Calculated properties

Mo2P3 in P-6m2, +1.5% biaxial strain in the (0001) plane by GGA-PBEsol → lowest optical phonon at the zone centre (negative if imaginary) 142.5 cm⁻¹
monoclinic N5PSr9 in Cm by r²SCAN (remark: doubtful) → hole mass (harmonic mean over directions) 1.245 m_e
IrPdGeSi in Pmn21 by GGA-PBEsol → bulk modulus 190 GPa
NiCu3Al2 in P-3m1 by vdW-DF-cx → density of states within about 0.2 eV of the Fermi level 0.516 states/eV per atom
tetragonal LaAg4Ga2 intermetallic in I4/mmm by r²SCAN → volume 19.4 Å³/atom
YRhIn2 in Cmcm, +1.6% biaxial strain in the (100) plane, other dimensions held by r²SCAN → mean distance to the nearest neighbour 2.812 Å, shortest distance from Y to its first shell of neighbours 2.932 Å, longest distance from Y to its first shell of neighbours 3.483 Å
tetragonal ordered InP0.4Sb0.6 in I-4m2 by AM05 (remark: doubtful: it includes the strain energy of another functional's geometry) → formation energy -0.10 eV/atom
orthorhombic TaV5Sn6 intermetallic in Immm by r²SCAN → density 7.808 g/cm³, mean distance to the nearest neighbour 2.745 Å, lattice constant a 5.522 Å, lattice constant b 9.320 Å, lattice constant c 9.487 Å, mean distance from V to its 10 nearest neighbours 2.773 Å